Calculated properties

MnTiGeO5 (P-1), (01-1) surface by r2SCAN+U → surface energy per unit area 1.03 J m-2